{"compound": "TaNbB2", "space_group": "Amm2", "system": "(010) surface, 9.8 Å film", "method": "DFT (PBEsol)", "γ_surf [J/m^2]": 4.36}
{"compound": "Ni2CoSi6", "space_group": "P-3m1, no. 164", "system": "As_Si (next to 3 Co, 1 Ni and 6 Si), 1 in 24", "method": "DFT (PBE)", "remark": "doubtful: it includes the strain energy of another functional's geometry", "substitution energy E_sub [eV]": 1.04}
{"compound": "PtMnS4", "space_group": "P2/m, no. 10", "system": "2D sheet, 2 layers", "method": "r2SCAN meta-GGA", "E_vac − E_CBM [eV]": 5.53}
{"compound": "ZrSSe", "space_group": "Imma", "system": "Te substituting for Se, 1 in 8", "method": "DFT (PBE)", "substitution energy E_sub [eV]": 0.79}
{"compound": "PdSe", "space_group": "P42/m, no. 84", "system": "Sb_Pd (site 2 of 3), 1 in 16", "method": "DFT (PBEsol)", "a [Å]": 6.753, "unit-cell parameter c [Å]": 6.964, "average distance from the dopant site to its 4 nearest neighbors [Å]": 2.713, "change in average atomic volume [%]": 1.961}
{"compound": "chalcopyrite GaAgSe2", "system": "(110) facet, 4.2 Å film", "method": "vdW-DF-C09", "E_vac − E_CBM [eV]": 3.89}
{"compound": "Mg6AsP2Br3", "space_group": "R32", "method": "DFT (PBEsol)", "remark": "doubtful", "ε(0)": 12.2}
{"compound": "WGeSi", "space_group": "Cm, no. 8", "method": "r2SCAN meta-GGA", "density of states N(E) averaged over approximately EF ± 0.4 eV [states/eV per atom]": 0.152}
{"compound": "SnSi5Ge3C3", "space_group": "Pm, no. 6", "method": "LAK", "remark": "doubtful: it includes the strain energy of another functional's geometry", "alloy formation enthalpy from the Pm parent compounds SnSi5Ge6 and SnSi5C6 [meV atom⁻¹]": 333.6}
{"compound": "L10 NiCu", "space_group": "P4/mmm", "system": "Pt substituting for Ni, 6.25% Pt", "method": "DFT-LDA", "remark": "doubtful: the average over energy may be far from the value at the Fermi level itself, and can even change the other way", "density of states N(E) averaged over approximately EF ± 0.4 eV [states/eV per atom]": 1.058}
{"compound": "ZrHf2S2Se4", "space_group": "Cm, no. 8", "method": "rVV10", "lowest zone-centre optic mode frequency (negative when imaginary) [cm-1]": 52.16}
{"compound": "TaHfSi", "space_group": "Fmmm, no. 69", "method": "MACE-MPA-0 (machine-learned potential)", "enthalpy of formation [eV/atom]": -0.63}